Calculated properties

According to HSE06 hybrid DFT, amorphous SiTaON (26.7 at.% Si, 6.7 at.% Ta, 60 at.% O and 6.7 at.% N) (remark: a learned potential made the glass) has a calculated band gap including tail states of 4.022 eV.
According to HSE06 hybrid DFT, amorphous LaSiAlON (20.2 at.% La, 14.1 at.% Si, 3.8 at.% Al, 56.9 at.% O and 4.9 at.% N) (remark: a learned potential made the glass) has a calculated band gap including tail states of 4.859 eV.
According to HSE06 hybrid DFT, amorphous silicon yttrium tantalum titanium oxide (Y/(Si+Y+Ta+Ti) = 0.24, Ta/(Si+Y+Ta+Ti) = 0.08, Ti/(Si+Y+Ta+Ti) = 0.07) (remark: a learned potential made the glass) has a calculated band gap including tail states of 4.681 eV.
At the r2SCAN meta-GGA level, amorphous SiMgTiON (20.3 at.% Si, 16.7 at.% Mg, 2.8 at.% Ti, 54.8 at.% O and 5.4 at.% N) (remark: a learned potential made the glass) shows a calculated band gap including tail states of 2.850 eV.
According to HSE06 hybrid DFT, amorphous Si64Y36 oxynitride with 40% N (remark: a learned potential made the glass) has a calculated band gap including tail states of 4.444 eV.
According to HSE06 hybrid DFT, amorphous aluminum silicon yttrium oxide (Si/(Al+Si+Y) = 0.25, Y/(Al+Si+Y) = 0.25) (remark: a learned potential made the glass) has a calculated band gap including tail states of 5.577 eV.
At the HSE06 hybrid DFT level, amorphous LaSiON (22.1 at.% La, 16 at.% Si, 55.8 at.% O and 6.2 at.% N) (remark: a learned potential made the glass) shows a calculated band gap including tail states of 4.503 eV.
At the r2SCAN meta-GGA level, amorphous silicon scandium oxide (Sc/(Si+Sc) = 0.08) (remark: a learned potential made the glass) shows a calculated band gap including tail states of 5.024 eV.